gas-phase reaction CH3CH2SH + cyclo[OSiH2OSiH2OSiH2OSiH2] → CH3CH2SSiH2OSiH2OSiH2OSiH2OH, second reactant: a molecular model of a siloxane ring of four Si; surface modeled: silica by ωB97X-D3(BJ) → Si Hirshfeld charge (reaction site, product) 0.39 e